{"compound": "hydroxylated alpha-phase Al2O3 (0001) with 15.3 × 10¹⁴ bridging OH groups per cm²", "system": "Al atom (in C3H7AlO; bonded to O, and to 3 O of the surface) of the adsorbed product of the step O-H* + O-AlMe(OiPr)* → (O)2Al(OiPr)* + CH4 (earlier: AlMe2(OiPr) monomer binds at O-H and loses Me as CH4), areal coverage of 0.73 per square nanometer", "method": "PBEsol ΔSCF on r²SCAN+rVV10 geometries", "remark": "its lab check passed, but had no case like this; its calibration, in a metal, may not carry over; the product may have lower forms", "Al 2p3/2 BE (vs. E_vac of the adsorbate-free surface, one-point calibration to experiment) [eV]": 77.49}
{"compound": "clean RuAl(110)", "system": "surface Al atom (bonded to 6 Ru and 4 Al, and to Cl and W of the adsorbate; level with the adsorbate-free surface's top heavy atom) beside reacted WOCl4 (split into Cl3OW (on Al and Ru) and Cl (on Al and Ru)), areal coverage of 1.00 per square nanometer", "method": "r²SCAN ΔSCF on r²SCAN+rVV10 geometries", "remark": "its lab check passed, but had no case like this; its calibration, in a metal, may not carry over; other products may be lower", "BE(Al 2p3/2) relative to the Fermi edge with single-line experimental calibration [eV]": 72.40}
{"compound": "clean AlN(10-10)", "system": "surface Al atom (bonded to 3 N, and to F of the adsorbate; 0.1 Å above the adsorbate-free surface's top heavy atom) beside reacted HF (split into F (on Al) and H (on N)), areal coverage of 1.08 per square nanometer", "method": "HSE06 ΔSCF on r²SCAN+rVV10 geometries", "remark": "its lab check passed, but had no case like this; its calibration, in a metal, may not carry over; other products may be lower", "Al 2p3/2 BE (vs. E_vac of the adsorbate-free surface, one-point calibration to experiment) [eV]": 78.09}
{"compound": "clean NiAl(110)", "system": "surface Al atom (bonded to 6 Ni and 4 Al, and to F of the adsorbate; 0.1 Å above the adsorbate-free surface's top heavy atom) beside reacted WF6 (split into F5W (on Al and Ni) and F (on Al)), areal coverage of 1.08 per square nanometer", "method": "r²SCAN ΔSCF on r²SCAN+rVV10 geometries", "remark": "its lab check passed, but had no case like this; its calibration, in a metal, may not carry over; other products may be lower", "BE(Al 2p3/2) relative to the Fermi edge with single-line experimental calibration [eV]": 72.85}